First-principles data

We ran r²SCAN on caesium triiodide (001) (space group Pnma) (film 10.1 angstroms in thickness) and found that its average nearest-neighbor distance ⟨dNN⟩ is 3.151 Å, its film thickness (nucleus to nucleus) is 10.03 Å and its separation of the closest pair of atoms is 2.825 Å.
We ran GGA-PBEsol on a (110) film of NbC (about 13 Å thick, with W for the outermost Nb) and found that its average nearest-neighbor distance ⟨dNN⟩ is 2.153 Å, its thickness excluding van der Waals radii is 11.02 Å and its nearest-neighbour distance from a substitution site to the rest of the slab is 2.028 Å.
We ran LDA on dicobalt carbide (001) (space group Pnnm) (film 4.2 angstroms in thickness) and found that its average nearest-neighbor distance ⟨dNN⟩ is 1.815 Å, its film thickness (nucleus to nucleus) is 2.848 Å and its separation of the closest pair of atoms is 1.786 Å.
We ran GGA-PBEsol on HfSiO (100) (space group P4/nmm) (film 6.5 angstroms in thickness) and found that its average nearest-neighbor distance ⟨dNN⟩ is 2.208 Å, its film thickness (nucleus to nucleus) is 5.428 Å and its separation of the closest pair of atoms is 2.003 Å.
We ran GGA-PBEsol on the (11-20) surface of Sc3InN4 (space group R-3m) (8.0 Å film) and found that its average nearest-neighbor distance ⟨dNN⟩ is 2.142 Å, its film thickness (nucleus to nucleus) is 6.512 Å and its separation of the closest pair of atoms is 2.049 Å.
We ran GGA-PBEsol on iridium sesquiselenide (010) (space group Pbcn) (film 12.6 angstroms in thickness) and found that its average nearest-neighbor distance ⟨dNN⟩ is 2.421 Å, its film thickness (nucleus to nucleus) is 12.05 Å and its separation of the closest pair of atoms is 2.369 Å.
When a sheet of ZnTiSb2 (space group R3m) (1 layer) is calculated with PBE+D3(BJ), the average nearest-neighbor distance ⟨dNN⟩ is 2.647 Å, the thickness excluding van der Waals radii is 3.787 Å and the lattice parameter a is 4.094 Å.
We ran GGA-PBEsol on layered alpha-lithium metaaluminate (11-20) (film 4.2 angstroms in thickness) and found that its average nearest-neighbor distance ⟨dNN⟩ is 1.855 Å, its film thickness (nucleus to nucleus) is 2.808 Å and its separation of the closest pair of atoms is 1.752 Å.
We ran PBE+D3(BJ) on a sheet of CaCdI4 (space group P2/m) (1 layer) and found that its average nearest-neighbor distance ⟨dNN⟩ is 3.041 Å, its thickness excluding van der Waals radii is 3.602 Å, its lattice parameter a is 4.330 Å and its unit cell dimension b is 7.513 Å.
We ran LDA on the (11-20) surface of Ge5Si2C (space group P3m1) (7.5 Å film) and found that its average nearest-neighbor distance ⟨dNN⟩ is 2.189 Å, its film thickness (nucleus to nucleus) is 6.621 Å and its separation of the closest pair of atoms is 1.780 Å.
We ran GGA-PBEsol on the (110) surface of Mn2CoAu (space group P4/mmm) (8.4 Å film) (remark: not the ground state) and found that its average nearest-neighbor distance ⟨dNN⟩ is 2.494 Å, its film thickness (nucleus to nucleus) is 6.274 Å and its separation of the closest pair of atoms is 2.345 Å.
We ran rev-vdW-DF2 on a 2D sheet of NiP2SnSe6 (space group C2) (2 monolayers) and found that its average nearest-neighbor distance ⟨dNN⟩ is 2.347 Å, its thickness excluding van der Waals radii is 10.05 Å and its mean interlayer d-spacing is 6.620 Å.
When AuScSi (11-20) (space group P-6m2) (film 6.3 angstroms in thickness) is calculated with r²SCAN, the average nearest-neighbor distance ⟨dNN⟩ is 2.593 Å, the film thickness (nucleus to nucleus) is 4.530 Å and the separation of the closest pair of atoms is 2.480 Å.
When hafnium dioxide (100) (space group Pca21) (film 10.5 angstroms in thickness) is calculated with GGA-PBEsol, the average nearest-neighbor distance ⟨dNN⟩ is 1.999 Å, the film thickness (nucleus to nucleus) is 10.14 Å and the separation of the closest pair of atoms is 1.957 Å.
When TaInS2Se2 (001) (space group P21/c) (film 6.3 angstroms in thickness) is calculated with GGA-PBEsol, the average nearest-neighbor distance ⟨dNN⟩ is 2.405 Å, the film thickness (nucleus to nucleus) is 5.923 Å and the separation of the closest pair of atoms is 2.296 Å.
We ran GGA-PBEsol on the (100) surface of Al3P2As (space group Imm2) (5.9 Å film) and found that its average nearest-neighbor distance ⟨dNN⟩ is 2.363 Å, its film thickness (nucleus to nucleus) is 4.462 Å and its separation of the closest pair of atoms is 2.328 Å.
We ran GGA-PBE on a (001) film of WSi2 (about 12 Å thick, with As for the outermost Si) and found that its average nearest-neighbor distance ⟨dNN⟩ is 2.636 Å, its thickness excluding van der Waals radii is 10.92 Å and its nearest-neighbour distance from a substitution site to the rest of the slab is 2.757 Å.
We ran GGA-PBEsol on Zn2MgS3 (11-20) (space group R3m) (film 7.7 angstroms in thickness) and found that its average nearest-neighbor distance ⟨dNN⟩ is 2.291 Å, its film thickness (nucleus to nucleus) is 6.294 Å and its separation of the closest pair of atoms is 2.236 Å.
When a (110)-oriented slab of Au2La (around 8 angstroms thick, outermost gold swapped out for zinc) is calculated with GGA-PBEsol, the average nearest-neighbor distance ⟨dNN⟩ is 2.783 Å, the thickness excluding van der Waals radii is 6.702 Å and the nearest-neighbour distance from a substitution site to the rest of the slab is 2.590 Å.
When the (110) surface of CsRbCl2 (space group P4/mmm) (13.5 Å film) is calculated with GGA-PBEsol, the average nearest-neighbor distance ⟨dNN⟩ is 3.301 Å, the film thickness (nucleus to nucleus) is 10.32 Å and the separation of the closest pair of atoms is 3.233 Å.
When CoFe4 (10-11) (space group R-3m) (film 6.2 angstroms in thickness) is calculated with GGA-PBEsol (remark: doubtful), the average nearest-neighbor distance ⟨dNN⟩ is 2.308 Å, the film thickness (nucleus to nucleus) is 5.440 Å and the separation of the closest pair of atoms is 2.261 Å.
We ran PBE+D3(BJ) on a 2D sheet of ReMoS2Se2 (space group Cm) (2 monolayers) and found that its average nearest-neighbor distance ⟨dNN⟩ is 2.427 Å, its thickness excluding van der Waals radii is 9.611 Å and its mean interlayer d-spacing is 6.182 Å.
We ran GGA-PBE on WTa (010) (space group Cmmm) (film 9.2 angstroms in thickness) and found that its average nearest-neighbor distance ⟨dNN⟩ is 2.747 Å, its film thickness (nucleus to nucleus) is 6.962 Å and its separation of the closest pair of atoms is 2.696 Å.
We ran GGA-PBEsol on TiNbO4 (100) (space group Cmmm) (film 6.6 angstroms in thickness) and found that its average nearest-neighbor distance ⟨dNN⟩ is 1.896 Å, its film thickness (nucleus to nucleus) is 6.227 Å and its separation of the closest pair of atoms is 1.810 Å.